Simulation summary

| Crystal | Space group | Theory | Result |
|---|---|---|---|
| CsScNb2O7 | P4/mmm | PBEsol | computed minimum direct band gap 1.448 eV |
| InAl2PAs2 | Imm2 | PBE | density 3.970 g/cc; mean nearest-neighbour distance 2.445 Å; length of lattice vector a 4.108 Å; lattice parameter b 12.26 Å; c 5.805 Å; average distance from the In site to its 4 nearest neighbors 2.619 Å |
| InB2N3 | Cmcm | TPSS | computed electronic band gap 0.77 eV |
| Co2Pt3PdSi3 | Amm2 | PBEsol | length of lattice vector a 3.482 Å; lattice parameter b 11.08 Å; c 6.260 Å; density 12.29 g/cc; mean nearest-neighbour distance 2.377 Å |